Simulation summary

Compound; Space group; Case; Theory; Remark; Result
K2HfF4BrCl; Cm; -; r2SCAN; -; "smallest first-neighbour distance of potassium 2.690 Å; longest K bond length in the first coordination shell 2.813 Å"
CuNiP; P4/nmm; -; PBEsol; without LO-TO splitting; highest-frequency Γ mode without LO–TO splitting 398 1/cm
CaGa2Se2Te2; Cccm; -; rev-vdW-DF2; -; V/N 28.9 Å³ per atom
SrBr2; P42/mnm; keeping the CaBr2 lattice; WC; -; calculated smallest direct gap 4.502 eV